Simulation summary

A chromium interstitial defect in cubic SrTiO3 (Pm-3m) (growth conditions chosen to minimise the dopant's formation energy, Cr chemical potential 0 eV referenced to the element) was studied in r2SCAN with HSE06 band edges (remark: a lower state may be missing; not checked against measurements), where its formation energy in the +4 charge state with the Fermi level at the valence band maximum equals -6.12 eV, its formation energy in the +3 charge state with the Fermi level at the valence band maximum equals -4.38 eV, its formation energy in the +2 charge state with the Fermi level at the valence band maximum equals -2.63 eV and its energy of defect formation with the Fermi level at the gap centre equals 0.54 eV. Within DFT-r2SCAN, the Σ29 (423)[11-2] symmetric tilt grain boundary in fluorite CoSi2 (remark: not checked against measurements; may include another fault beside the boundary; a lower structure may exist) is found to have a specific grain boundary energy of 1.324 J/m^2 and an excess volume per unit area of 0.24 Å. Within r2SCAN+rVV10//rev-vdW-DF2, the reaction HI* + O* → OH* + I* on Al-terminated Al3Ta(110) (remark: not checked against measurements) is found to have a reaction energy for separately adsorbed reactants and products of -1.46 eV. polar orthorhombic (Pca21) ZrO2 with Zn on 6.25% of the cation sites and compensating vacancies on 3.12% of the O sites (stress-free, one quasi-random Zr30Zn2O62 cell, uniform polarization reversal through the tetragonal structure) was studied in r2SCAN+rVV10, where its V_TS per cation equals 33.70 Å^3 and its computed band-gap energy (at the transition state) equals 4.03 eV. Within transition-state theory on HSE06-D3(BJ)//r2SCAN+rVV10, the reaction N-H* + MoCl5 → N-MoCl4* + HCl at a full inhibitor layer of CF3COOH (bound by CF3COOH + NH2* → C2O2F3* + NH3; 3.4 per nm²), less one molecule per cell, on a-Si3N4 with an areal density of 4.3 per nm² for NH2 and 4.3 per nm² for NH (10 Pa gas pressure, 1.16 nm² cell) (remark: not checked against measurements; its edge-sharing tetrahedra may be unusually reactive; one patch of a glass that a learned potential made; the slab has a lower form; with estimated vibrations) is found to have a log₁₀ of the net reaction rate per surface site (s⁻¹) at 250 °C, side reactions ignored of -2.7, a log₁₀ of the net reaction rate per surface site (s⁻¹) at 400 °C, side reactions ignored of -2.4 and a log₁₀ of the net reaction rate per surface site (s⁻¹) at 550 °C, side reactions ignored of -2.1. Within r2SCAN on r2SCAN+rVV10 geometries, a substrate-free HfO2 film with a thickness of 6 cation layers, cut parallel to the (001) plane of the polar Pca21 crystal (bulk P ∥ c, 4 H2O/face taken up in a 26 Å² cell, P+ and P− faces as cut) (remark: not checked against measurements; the film left that phase as it relaxed, and what it became depends on the search) is found to have a surface excess energy per unit area relative to the parent crystal and gaseous H2O at 0 K, averaged over both sides of -0.989 J/m^2 and an energy with respect to the bulk monoclinic (P21/c) phase and isolated H2O at 0 K of -208.0 meV per cation. Within HSE06 (partly with r2SCAN force constants) + T-matrix and Boltzmann transport, yttrium at a substitutional site in Si (q = +1, Y relaxed off-site, no electron–phonon scattering, defect density 1e20 cm⁻³) (remark: the same calculation in r2SCAN missed its lab check on dopants that give free carriers; rough, as its electronic state depends on the k-points) is found to have an average phonon-defect scattering rate at 1 THz due to the mass difference only of 0.14 ns⁻¹, an average phonon-defect scattering rate at 1.5 THz due to the mass difference only of 0.86 ns⁻¹, an average phonon-defect scattering rate at 2 THz due to the mass difference only of 3.9 ns⁻¹, an average phonon-defect scattering rate at 3 THz due to the mass difference only of 110 ns⁻¹, an average phonon-defect scattering rate at 4 THz due to the mass difference only of 92 ns⁻¹ and an average phonon-defect scattering rate at 6 THz due to the mass difference only of 49 ns⁻¹. Within r2SCAN+rVV10, one Re atom on free-standing monolayer h-BN with a four-atom hole (one B and its three neighbours) (at the transition state for passing through) (remark: the path didn't fully converge) is found to have a distance of the atom from the monolayer mid-plane of 0.02 Å, a Bader partial charge of rhenium of 0.37 e, a Hirshfeld atomic spin moment, Re of 2.75 Bohr magnetons, a total spin moment M_tot of 3 Bohr magnetons, a shortest Re–B interatomic distance of 2.41 Å and a ΔE_def(sheet) of 4.21 eV. a pair of neutral C and Cd atoms in vacuum (lowest electronic state found, relative to the separated-atom limit) was studied in scalar-relativistic LDA (remark: not checked against measurements), where its pair potential V(r) at r = 1 Å equals 43.13 eV, its pair potential V(r) at r = 1.1 Å equals 27.04 eV, its pair potential V(r) at r = 1.2 Å equals 16.75 eV, its pair potential V(r) at r = 1.3 Å equals 10.01 eV, its pair potential V(r) at r = 1.4 Å equals 5.571 eV and its pair potential V(r) at r = 1.5 Å equals 2.660 eV. the electron-induced dipolar dissociation of gaseous MoOF2 into O⁻ and MoF2⁺ was studied in r2SCAN-D4//ωB97X-D3(BJ) (remark: not checked against measurements), where its thermochemical onset at 0 K equals 14.28 eV. Within LAK on r2SCAN geometries, P-4m2 Si3Ge with 2.5×10²⁰ Al atoms/cm³ occupying 0.694% of the Si positions (ordered alloy, periodic array of neutral dopants, site beside 2 Si and 2 Ge, at the undoped r2SCAN lattice, site symmetry mm2, no spin-orbit coupling) (remark: not checked against measurements; another form is close in energy, and other methods may prefer it) is found to have an E_VBM − E_F of the pure host at equal hole concentration with a homogeneous compensating background charge of 0.143 eV. Si solute in cubic RuAl (Pm-3m) (rich conditions defined by equilibrium with the elemental solids or by vacancy formation energies falling to zero, other intermetallic or compound phases disregarded) was studied in DFT-r2SCAN (remark: this method missed its lab check; this route is in doubt), where its Q (V_Ru mechanism, equilibrium, Ru-rich, from the most stable site) equals 5.28 eV, its Q (V_Al mechanism, equilibrium, Ru-rich, from the most stable site) equals 5.61 eV, its Q (V_Ru mechanism, equilibrium, Al-rich, from the most stable site) equals 1.41 eV and its Q (V_Al mechanism, equilibrium, Al-rich, from the most stable site) equals 7.42 eV. S on Si's site at the double Shockley stacking fault (6,2) on (0001) in SiC (P63mc) (4H polytype, Zhdanov numbers counted towards the Si face, charge 0) was studied in r2SCAN (VASP), where its relaxation volume at a bulk-like site far from the fault plane equals 3.8 Å^3. Within HSE06-D3(BJ)//r2SCAN+rVV10, the reaction O-BCl2* + H → O-BCl* + HCl (ligand's removal by a hydrogen atom; following O-H* + BCl3 → O-BCl2* + HCl; the grafted B is bonded to one O of the surface) on α-cristobalite SiO2(101) with 4.9 single Si-OH groups per nm² (surface cell area 1.63 nm²) (remark: not checked against measurements) is found to have an adsorption energy before reaction, E(adsorbed) − E(separated) of -0.05 eV, a reaction energy ΔE, separated reactants → separated products of 0.71 eV, an E_rxn with the gaseous product still adsorbed, relative to the separated reactants of 0.28 eV and a ΔE_des of the gaseous product of 0.43 eV. Within DFT-HSE06, interstitial H next to interstitial O in monoclinic ZrO2 (P21/c) (charge 0, spin 1/2, about C1 symmetry, nucleus: Zr with 8 O at 2.06 to 2.31 Å, 2.2 Å from the atom with the most spin) (remark: this charge is never the stable one; the isotropic part is numerically unsure by about 3 MHz; the isotropic part lacks core polarization) is found to have a ⁹¹Zr principal hyperfine coupling constant of smallest magnitude of 13.6 MHz, an intermediate-magnitude principal value of the ⁹¹Zr hyperfine tensor of 14.8 MHz and a ⁹¹Zr principal hyperfine coupling constant of largest magnitude of 16.6 MHz. A complex of a vacancy on the nitrogen sublattice and carbon on the nitrogen site in sinoite (Si2N2O) (charge +3, spin 1/2, about C1 symmetry, nucleus: C with 3 Si at 1.75 to 1.85 Å, part of the defect and with the most spin) was studied in DFT-HSE06, where its smallest-magnitude principal component of the carbon-13 HFC tensor equals 5.13 MHz, its ¹³C hyperfine tensor eigenvalue with the second-largest absolute value equals 6.27 MHz, its largest-magnitude principal value of the ¹³C hyperfine tensor equals 212 MHz and its core contribution to A_iso(¹³C) equals -78.9 MHz. Within rev-vdW-DF2 with spin-orbit coupling, an antiparallel bilayer of HfSe2 in AbC AcB stacking (sites lettered from the bottom, anions in capitals, doped by two symmetric gates, carriers at 300 K, atoms held fixed) (remark: not checked against measurements) is found to have a fraction of free carriers localised on layer 1 from the bottom at a hole concentration of 3×10¹³ cm⁻² of 0.56, a fraction of free carriers localised on layer 2 from the bottom at a hole concentration of 3×10¹³ cm⁻² of 0.44, a fraction of free carriers localised on layer 1 from the bottom at a hole concentration of 1×10¹³ cm⁻² of 0.63, a fraction of free carriers localised on layer 2 from the bottom at a hole concentration of 1×10¹³ cm⁻² of 0.37, a fraction of free carriers localised on layer 1 from the bottom at a hole concentration of 0.3×10¹³ cm⁻² of 0.72 and a fraction of free carriers localised on layer 2 from the bottom at a hole concentration of 0.3×10¹³ cm⁻² of 0.28. Within ωB97M-V//PBE0-D3(BJ), the gas-phase reaction [CH3][N]1[SiH]2[N]([CH3])[C]12[CH3] → [CH3][N]1[Si]2[N]([CH3])[C]12[CH3] + H (remark: not checked against measurements) is found to have a ΔH_r(T = 298 K) of 307.1 kJ mol⁻¹. Within transition-state theory on r2SCAN+rVV10, trichloro(cyclopentadienyl)hafnium adsorbed on a full inhibitor layer of butanethiol (bound by BuSH → C4H9* + S* + ½ H2; 2.7 per nm²), less one molecule per cell, on pristine W(110) (10 Pa gas pressure, 1.48 nm² cell) (remark: not checked against measurements; with estimated vibrations) is found to have a log10 of the equilibrium fractional coverage by the intact molecule at 250 °C, ignoring reactions of 0.0. Within PBE0-D3(BJ)//ωB97X-D3(BJ), dissociative ionization of gas-phase IrClBr by electron impact to give IrCl⁺ + Br + 2e⁻ (remark: not checked against measurements; includes a large, rough spin-orbit shift) is found to have a thermochemical onset at 0 K of 12.49 eV. Within r2SCAN on r2SCAN+rVV10 geometries, the reaction Si-O + HF → Si-F + H-O of one molecule with one Si-O bond in organosilicate glass (SiCOH) with CH2 as a quarter of its bridges (modelled as Si32C16O48H32) (lowest found in a search over such bonds) (remark: the same calculation in r2SCAN+rVV10 missed its lab check on reaction energies; the glass is a bond-switching model) is found to have an overall reaction energy from the free gas molecule and guest-free glass to the product (negative if downhill) of -0.51 eV. the reaction Ru(acac)3(g) + 1/2 Si2H6(g) → RuSi(s) + 3 CH3CHO(g) + 3 C2H4(g) + 3 CO(g) (acac: acetylacetonate) was studied in r2SCAN+rVV10//rev-vdW-DF2 (remark: this method missed its lab check, putting depositions too far uphill), where its electronic reaction energy ΔE_r equals 5.19 eV, its Δ_rG at 200 °C, p_i = 1 bar for every gas equals -1.13 eV, its Δ_rG at 300 °C, p_i = 1 bar for every gas equals -2.35 eV and its Δ_rG at 400 °C, p_i = 1 bar for every gas equals -3.55 eV. the reaction Ir(CH2CHCH2)2* + O* → Ir(CH2CHCH2)(CH2CHCH)* + OH* on Ir(211) was studied in RPBE//rev-vdW-DF2, where its activation energy relative to the separately adsorbed reactants equals 1.59 eV. Within HSE06 + Boltzmann transport with a constant mean free path, D019 MgCd3 (r2SCAN lattice parameters and atomic positions) (remark: the same calculation in r2SCAN missed its lab check) is found to have an effective carrier density derived from the magnitude of the averaged Hall coefficient at 295 K of 5.19 ×10²² cm⁻³ and a μ_H/λ at 295 K (mean free path λ in nm) of 0.882 cm² V⁻¹ s⁻¹. an isolated pair of neutral Li and Ba atoms (lowest electronic state found, head-on collision, by centre-of-mass energy) was studied in scalar-relativistic r2SCAN (remark: not checked against measurements), where its r_min at 1 eV equals 2.137 Å, its r_min at 3 eV equals 1.795 Å, its r_min at 10 eV equals 1.447 Å, its r_min at 30 eV equals 1.130 Å, its r_min at 100 eV equals 0.796 Å and its r_min at 300 eV equals 0.558 Å. SiHN(C(CH3)(NCH(CH3)2))(CH(CH3)2)* → iPr-amd* + SiH* on the Co/Si-terminated CoSi(100) surface (iPr-amd: N,N'-diisopropylacetamidinate) was studied in rev-vdW-DF2, where its breaking N-Si bond distance at the TS equals 2.60 Å, its imaginary frequency of the transition state (magnitude, rigid slab) equals 52 cm⁻¹, its net QTAIM charge on the adsorbate in the transition state equals -0.31 e and its ΔZPE‡ (forward) equals -0.02 eV. dissociative ionization of gaseous Se(NCO)2 to Se(NCO)⁺ + NCO + 2e⁻ by electron impact was studied in B2GP-PLYP-D3(BJ)//ωB97X-D3(BJ) (remark: not checked against measurements), where its thermochemical onset at 0 K equals 11.55 eV. a two-dimensional SnSe monolayer with the SnS-type lattice (relaxed from an initially polar configuration at a biaxial strain of +2%) was studied in DFT (LDA) (remark: not checked against measurements), where its computed band-gap energy equals 0.78 eV. Within r2SCAN+rVV10, the ligand transfer O* + Hacac → O-H* + acac*, which hands acac to a top Y atom (originally bonded to 5 O) on clean Y2O3(111) surface of the bixbyite phase (surface unit cell of 1.94 nm²) is found to have a Bader charge on the reacting Y atom in the transition state of 2.19 e and a Bader charge on the reacting H atom in the transition state of 0.65 e. A vacancy of O next to interstitial H in β-Ga2O3 (C2/m) (on the O site with 3 Ga neighbours at a mean 1.91 Å, net spin 0 μB at charge +3 and 1 μB at charge +2, in a metastable form at charge +3) was studied in HISS (remark: it has rearranged away from the named sites; one charge is never the lowest (negative U); the pair isn't bound at some charges; one vibration describes it poorly; from an extrapolated curve; such barriers missed their lab check, and real ones can be far lower), where its height of the crossing point above the initial-state minimum in the configuration coordinate diagram, electron capture at q = +3 equals 0.05 eV and its activation barrier for capture of an electron at charge +3, Marcus model equals 0.01 eV. the gas-phase dissociation SiH(NHtBu)2⁻ → SiH(NHtBu)⁻ + NHtBu was studied in ωB97M-V//ωB97X-D3(BJ) (remark: not checked against measurements), where its reaction energy for dissociation at 0 K equals 3.55 eV. the reaction [Sb(C2O4)(OH)(H2O)](aq) ⇌ [Sb(C2O4)(OH)2]⁻(aq) + H⁺(aq) (ligand, in any protonation state: oxalate) was studied in ωB97M-V/SMD//B3LYP-D4 with 12 explicit outer waters plus a DLPNO-CCSD(T) correction found without them (remark: the same calculation in ωB97M-V/SMD missed its lab check; the method's mean absolute error on like measurements is 1.9 log units), where its dissociation constant (pKa, 25 °C) equals 3.9.